Simulation summary

crystal	space group	functional	remark	result
PSeBr	R3m	PET-OMat-S+D3(BJ) (machine-learned potential)	-	elastic constant C44 6.71 GPa; Poisson's ratio ν_H in the Hill approximation 0.266
WScAcO6	P312	SevenNet-0+D3(BJ) (machine-learned potential)	-	elastic constant C44 42.27 GPa; Poisson's ratio ν_H in the Hill approximation 0.350; longitudinal sound velocity v_l (polycrystalline) 4.917 km s⁻¹; aggregate shear-wave velocity V_S 2.362 km s⁻¹; θ_D from elastic constants 322.9 K
CaPd2Sb	R-3m	PET-OMAD-S (machine-learned potential)	-	elastic constant C44 17.36 GPa; Poisson's ratio ν_H in the Hill approximation 0.278; longitudinal sound velocity v_l (polycrystalline) 3.646 km s⁻¹; aggregate shear-wave velocity V_S 2.022 km s⁻¹; θ_D from elastic constants 243.2 K
Cd2Be2S3Te	R3m	PET-OMat-S (machine-learned potential)	-	elastic constant C44 21.33 GPa; Poisson's ratio ν_H in the Hill approximation 0.331; longitudinal sound velocity v_l (polycrystalline) 4.485 km s⁻¹; aggregate shear-wave velocity V_S 2.256 km s⁻¹; θ_D from elastic constants 267.6 K
B7P3As2Sb2	R3m	GGA-PBEsol	-	elastic constant C44 107.4 GPa; Poisson's ratio ν_H in the Hill approximation 0.161; Vickers hardness H_V from an empirical formula 18.12 GPa; longitudinal sound velocity v_l (polycrystalline) 7.856 km s⁻¹; aggregate shear-wave velocity V_S 4.995 km s⁻¹; θ_D from elastic constants 680.7 K
SnZnCdSe4	I-4	PET-MAD-S 1.6 (machine-learned potential)	-	elastic constant C44 27.18 GPa; Poisson's ratio ν_H in the Hill approximation 0.263; longitudinal sound velocity v_l (polycrystalline) 3.326 km s⁻¹; aggregate shear-wave velocity V_S 1.886 km s⁻¹; θ_D from elastic constants 206.9 K
AlHfC2	P4/mmm	PET-OMAD-S (machine-learned potential)	-	elastic constant C44 73.20 GPa; Poisson's ratio ν_H in the Hill approximation 0.280; longitudinal sound velocity v_l (polycrystalline) 6.505 km s⁻¹; aggregate shear-wave velocity V_S 3.594 km s⁻¹; θ_D from elastic constants 532.1 K
AuCdAs	P3m1	HSE	doubtful: it relaxed to a cell whose proportions differ from the given one's by over 8%	elastic constant C44 -16.29 GPa
Sn2PtLaSi	I4mm	PET-OMat-S (machine-learned potential)	-	elastic constant C44 34.80 GPa; Poisson's ratio ν_H in the Hill approximation 0.332; longitudinal sound velocity v_l (polycrystalline) 3.870 km s⁻¹; aggregate shear-wave velocity V_S 1.942 km s⁻¹; θ_D from elastic constants 227.1 K
YInSc2N4	R-3m	PET-OMat-S+D3(BJ) (machine-learned potential)	-	elastic constant C44 103.4 GPa; Poisson's ratio ν_H in the Hill approximation 0.238; longitudinal sound velocity v_l (polycrystalline) 7.548 km s⁻¹; aggregate shear-wave velocity V_S 4.425 km s⁻¹; θ_D from elastic constants 631.5 K
CoRhP	P4/nmm	PET-OMat-S (machine-learned potential)	-	elastic constant C44 76.94 GPa; Poisson's ratio ν_H in the Hill approximation 0.318; longitudinal sound velocity v_l (polycrystalline) 6.260 km s⁻¹; aggregate shear-wave velocity V_S 3.232 km s⁻¹; θ_D from elastic constants 470.0 K
SnCaS2	P4/mmm	SevenNet-l3i5 (machine-learned potential)	-	elastic constant C44 16.27 GPa; Poisson's ratio ν_H in the Hill approximation 0.279; longitudinal sound velocity v_l (polycrystalline) 4.620 km s⁻¹; aggregate shear-wave velocity V_S 2.558 km s⁻¹; θ_D from elastic constants 293.6 K
Ta2Ni3Rh	R-3m	SevenNet-l3i5 (machine-learned potential)	-	elastic constant C44 67.38 GPa; Poisson's ratio ν_H in the Hill approximation 0.364; longitudinal sound velocity v_l (polycrystalline) 4.905 km s⁻¹; aggregate shear-wave velocity V_S 2.269 km s⁻¹; θ_D from elastic constants 317.5 K
Sn2YN3	P-3m1	HSE	-	elastic constant C44 37.09 GPa; Poisson's ratio ν_H in the Hill approximation 0.381; longitudinal sound velocity v_l (polycrystalline) 5.420 km s⁻¹; aggregate shear-wave velocity V_S 2.380 km s⁻¹; θ_D from elastic constants 330.0 K
ZrK2H6	P-62m	PET-OMat-S+D3(BJ) (machine-learned potential)	-	elastic constant C44 24.19 GPa; Poisson's ratio ν_H in the Hill approximation 0.227; longitudinal sound velocity v_l (polycrystalline) 5.363 km s⁻¹; aggregate shear-wave velocity V_S 3.188 km s⁻¹; θ_D from elastic constants 452.9 K
PbIn2Br6	R3	PET-MAD-S 1.6 (machine-learned potential)	-	elastic constant C44 6.28 GPa; Poisson's ratio ν_H in the Hill approximation 0.360; longitudinal sound velocity v_l (polycrystalline) 1.781 km s⁻¹; aggregate shear-wave velocity V_S 0.834 km s⁻¹; θ_D from elastic constants 86.22 K
AlIn2Ga2N5	R-3m	MACE-MPA-0 (machine-learned potential)	-	elastic constant C44 84.18 GPa; Poisson's ratio ν_H in the Hill approximation 0.303; longitudinal sound velocity v_l (polycrystalline) 6.612 km s⁻¹; aggregate shear-wave velocity V_S 3.515 km s⁻¹; θ_D from elastic constants 529.6 K
PbSi7	R3	PET-OMAD-S (machine-learned potential)	-	elastic constant C44 43.27 GPa; Poisson's ratio ν_H in the Hill approximation 0.236; longitudinal sound velocity v_l (polycrystalline) 5.341 km s⁻¹; aggregate shear-wave velocity V_S 3.138 km s⁻¹; θ_D from elastic constants 384.1 K
Cd2PbSSe2	P-3m1	PET-MAD-S 1.6 (machine-learned potential)	-	elastic constant C44 30.33 GPa; Poisson's ratio ν_H in the Hill approximation 0.316; longitudinal sound velocity v_l (polycrystalline) 3.689 km s⁻¹; aggregate shear-wave velocity V_S 1.913 km s⁻¹; θ_D from elastic constants 221.0 K
InLiAs	P-3m1	PET-MAD-S 1.6 (machine-learned potential)	-	elastic constant C44 28.41 GPa; Poisson's ratio ν_H in the Hill approximation 0.237; longitudinal sound velocity v_l (polycrystalline) 4.148 km s⁻¹; aggregate shear-wave velocity V_S 2.434 km s⁻¹; θ_D from elastic constants 283.4 K
GaAl4N2As3	I-4m2	GGA-PBEsol	-	elastic constant C44 63.29 GPa; Poisson's ratio ν_H in the Hill approximation 0.299; Vickers hardness H_V from an empirical formula 7.075 GPa; longitudinal sound velocity v_l (polycrystalline) 6.193 km s⁻¹; aggregate shear-wave velocity V_S 3.316 km s⁻¹; θ_D from elastic constants 430.7 K
VAu3	P4/nmm	MACE-MPA-0 (machine-learned potential)	doubtful: it relaxed to a cell whose proportions differ from the given one's by over 8%	elastic constant C44 55.70 GPa; Poisson's ratio ν_H in the Hill approximation 0.421
TlLuK2I6	R3	PET-OMAD-S (machine-learned potential)	-	elastic constant C44 6.62 GPa; Poisson's ratio ν_H in the Hill approximation 0.363; longitudinal sound velocity v_l (polycrystalline) 1.981 km s⁻¹; aggregate shear-wave velocity V_S 0.919 km s⁻¹; θ_D from elastic constants 87.03 K
Ga3SbTe2	P-3m1	PET-OMat-S (machine-learned potential)	-	elastic constant C44 17.15 GPa; Poisson's ratio ν_H in the Hill approximation 0.365; longitudinal sound velocity v_l (polycrystalline) 3.277 km s⁻¹; aggregate shear-wave velocity V_S 1.510 km s⁻¹; θ_D from elastic constants 172.5 K